| Crystal | Case | Theory | Nb-N WBO (bond to leaving group) | Intrinsic atomic orbital partial charge on the central niobium atom [e] | IAO partial charge of the leaving nitrogen atom [e] | WBI of the newly formed Nb–F bond |
|---|---|---|---|---|---|---|
| the first intermediate in the aqueous cleavage of the Nb-N bond of NbO(OH)2-NHNbO(OH)2 (a cluster model of the oxidised surface of a nitride of Nb) by HF | 3 further explicit waters, etchant at 1 mol/L, a path on which the metal first binds the new group; at this point: with the bond whole and a new group other than water on the metal | ωB97M-V/SMD//B3LYP-D4 | 0.37 | 1.80 | -0.95 | 0.11 |